Within Stillinger-Weber (force field), wurtzite CdTe (P63mc) is found to have a polycrystalline shear modulus in the Voigt-Reuss-Hill approximation of 19.94 GPa, an aggregate Young's modulus Y (VRH) of 51.76 GPa, an elastic stiffness constant C<sub>11</sub> of 70.58 GPa, an elastic stiffness constant C<sub>12</sub> of 30.35 GPa, an elastic stiffness constant C<sub>13</sub> of 26.96 GPa and an elastic stiffness constant C<sub>33</sub> of 73.96 GPa. Measurements on CdTe (F-43m) find a shear modulus of 14.2 GPa and a Young's modulus of 37.3 GPa.
Within PET-MAD-S 1.6 (machine-learned potential), V3Ru3Ga2 (R3m) is found to have a polycrystalline shear modulus in the Voigt-Reuss-Hill approximation of 81.44 GPa, an aggregate Young's modulus Y (VRH) of 216.2 GPa, an elastic stiffness constant C<sub>11</sub> of 337.5 GPa, an elastic stiffness constant C<sub>12</sub> of 161.6 GPa, an elastic stiffness constant C<sub>13</sub> of 136.9 GPa and an elastic stiffness constant C<sub>33</sub> of 335.2 GPa.
Within SevenNet-0 (machine-learned potential), PtRbO<sub>6</sub>I (P-31m) is found to have a polycrystalline shear modulus in the Voigt-Reuss-Hill approximation of 13.97 GPa, an aggregate Young's modulus Y (VRH) of 38.15 GPa, a highest Gamma-point phonon wavenumber of the calculated cell of 625.9 cm^-1, an energy difference ΔE with respect to the P312 ordered configuration of 181.4 meV/atom, an isotropic Poisson ratio (VRH) of 0.365 and an isotropic aggregate V<sub>P</sub> of 3.545 km s⁻¹.
Within PBEsol, UCu2P2O10 (C2/m, no. 12) is found to have a polycrystalline shear modulus in the Voigt-Reuss-Hill approximation of 32.08 GPa, an aggregate Young's modulus Y (VRH) of 85.00 GPa, a highest spin magnetic moment among all atomic sites of 0.611 μ_B, an isotropic Poisson ratio (VRH) of 0.325, an isotropic aggregate V<sub>P</sub> of 4.989 km s⁻¹ and a S-wave velocity of the polycrystalline material of 2.541 km s⁻¹.